Calculated properties

| Crystal | System | Method | Effective coordination number of N | Mean bond length of N [Å] |
|---|---|---|---|---|
| rock salt Al0.67Sc0.33N with Lu on 12.5% of the cation sites | stress-free, one quasi-random Al26Sc16Lu6N48 cell | r2SCAN+rVV10 | 5.7 | 2.136 |